Compound, Space group, Case, Functional, Remark, Result
bare amorphous InGaZnO4, -, "one impact of a neutral 25 eV H atom, incident along the normal, aimed at a point 0.1 Å from the highest In atom, on a line that passes 1.69 Å from O at the top and 0.10 Å from In 1.2 Å below the top, slab at 0 K, depths below the host's highest atom, negative above it", r2SCAN molecular dynamics, "the pseudopotentials make the closest collision's repulsion too high; one trajectory, not a mean; a learned potential made the glass", distance from the projectile to the nearest atom at 0.1 fs 2.86 Å; distance from the projectile to the nearest atom at 1 fs 2.39 Å; distance from the projectile to the nearest atom at 1.9 fs 1.99 Å; distance from the projectile to the nearest atom at 2.9 fs 1.60 Å; distance from the projectile to the nearest atom at 3.8 fs 0.98 Å; distance from the projectile to the nearest atom at 4.4 fs 0.82 Å
amorphous In-Zn mixed oxide with a molar In-to-Zn ratio of 5:1, -, metal atom (of those within 4 Å) whose 1s level changes most at an O vacancy (charge +2), r2SCAN ΔSCF, "not checked against measurements; a learned potential made the glass; without the cell's charged background, about 0.2 eV higher per unit of positive charge; some sites include a lasting rearrangement of the glass", mean Zn 2p core-level binding-energy shift over 6 Zn sites (relative to the Zn mean in the defect-free film) 0.66 eV; Zn 2p XPS binding-energy shift from the element's average in the defect-free film (lowest of 6 sites occupied by Zn) 0.44 eV; Zn 2p core-level binding energy shift relative to the Zn average in the defect-free film (maximum over 6 sites where the atom is Zn) 0.91 eV
ScAl, "Pm-3m, cubic", "free-standing (110) nanofilm (thickness 0.95 nm), 4-atomic-layer film with current flowing along [001] at 300 K", RPBE on rescaled r2SCAN geometries, not checked against measurements, "ballistic conductance normalised to width 5.42 G₀/nm; area-normalized ballistic conductance 0.435 ×10¹⁵ S/m²; ballistic conductance per area normalized to the bulk value 1.15; conductivity ratio σ/σ_bulk assuming equal, constant relaxation times 0.923"
"amorphous SiO2 of ordinary density, built by bond switching", -, "one Xe atom, at one cell's bottleneck, in a ring of 8 Si and 8 O atoms, centred 2.06 Å from the nearest atom of the undisturbed glass, closest contact Xe to O 2.81 Å, at the transition state", r2SCAN+rVV10, the glass is a bond-switching model, QTAIM charge of Xe 0.06 e; maximum atomic displacement of the glass 0.82 Å; glass strain energy 1.40 eV
AlN, -, "Fe at the Al position, defect charge 0, electron spin 5/2, point symmetry close to C_3v", DD-PBE0 on HSE06 geometries, -, summed spin population Σρ(Al) 0.12 electrons; summed spin population Σρ(Fe) 4.11 electrons; summed spin population Σρ(N) 0.77 electrons
amorphous Ga-Zn mixed oxide with a molar Ga-to-Zn ratio of 1:1, -, O atom (of those within 4 Å) whose 1s level changes most at an O vacancy (charge 0), r2SCAN ΔSCF, not checked against measurements; a learned potential made the glass; some sites include a lasting rearrangement of the glass, "O 1s ⟨ΔEb⟩ over the 4 sites with bonds to 3 Ga (zero at the mean O binding energy of the film without defects) 0.21 eV; O 1s core-level binding energy shift relative to the O average in the defect-free film, averaged over the 6 sites bonded to 1 Ga and 2 Zn -0.59 eV; O 1s core-level binding energy shift relative to the O average in the defect-free film, averaged over the 5 sites bonded to 1 Ga and 3 Zn -0.14 eV"
gas-phase ion-pair formation e⁻ + SiI(NMe2)3 → SiI(NMe2)2⁻ + NMe2⁺ (rearranged) + e⁻, -, -, r2SCAN-D4//ωB97X-D3(BJ), not checked against measurements, thermochemical reaction threshold ΔE(0 K) 7.90 eV
HfO2, -, "Hf PKA, baddeleyite structure, monoclinic, a < b < c, β = 99°, O coordination 7, 192 atoms at 0 K, recoil vector about 3° from one bond line, heading away from that bonded atom, angle to nearest bond 16°, angle to the c axis 68°, passing the O atom 2.1 Å ahead at a distance of 0.6 Å", r2SCAN molecular dynamics, this method missed its lab check in oxides, threshold displacement energy for any permanent damage 59.0 eV; displacement threshold Td for generating any Frenkel pair 59.0 eV
Si(100)-(2×1) with one Si–OH and one Si–H on every dimer (same-side OH ordering along the row), -, "reaction O-H* + O-Sn(NMe2)3* → (O)2Sn(NMe2)2* + HNMe2 (later ligand exchange; following O-H* + Sn(NMe2)4 → O-Sn(NMe2)3* + HNMe2; the grafted Sn is bonded to one O of the surface), slab area 1.18 nm² per cell", transition-state theory on HSE06-D3(BJ)//r2SCAN+rVV10, r2SCAN+rVV10 missed its lab check on barriers; may be largely strain, log_10 of the elementary rate constant k in s⁻¹ for passage over the barrier at T = 100 °C 7.4; log_10 of the elementary rate constant k in s⁻¹ for passage over the barrier at T = 200 °C 8.5; log_10 of the elementary rate constant k in s⁻¹ for passage over the barrier at T = 300 °C 9.1; log_10 of the elementary rate constant k in s⁻¹ for passage over the barrier at T = 400 °C 9.6
Cu(CH3C(O)CHC(CH2)O)(P(CH3)3) adsorbed on Al/Cu-terminated η2-CuAl(001) (axes b < c < a), -, -, RPBE//rev-vdW-DF2, the same calculation in rev-vdW-DF2 missed its lab check; a bond is so stretched that an adsorbate may be little more than its pieces, "E_form (ref. Cu(s), CH4(g), H2O(g), PH3(g), H2(g)) 6.42 eV"
pristine (0001) facet of hexagonal-phase La2O3, -, "O atom (bonded to H and C, and to 2 La of the surface) of intact adsorbed HCOOH, θ = 0.83 nm⁻²", HSE06 ΔSCF on r2SCAN+rVV10 geometries, "its lab check passed, but had no case like this; at best metastable, as a reacted form is lower; a bond of the surface opens; a little less sure, as it converged slowly", "EB(O 1s) (adsorbate-free surface E_vac = 0, calibrated to one experimental line) 537.01 eV"
clean rutile SnO2(110) slab, -, "ordered monolayer of the thiol C6H6S (R-SH → RS* + H*, R = phenyl, H* on a surface anion), molecules packed at 3.11 per nm², 2 to a cell", BEEF-vdW on rev-vdW-DF2 geometries, this kind of calculation missed its lab check; sensitive to the slab's thickness; such changes were mostly too negative, "change in work function after coating, taken as the vacuum-level step with band bending neglected -1.24 eV"